{"compound": "InCdF3", "space_group": "Pm-3m", "method": "mBJ", "computed band gap [eV]": 3.93}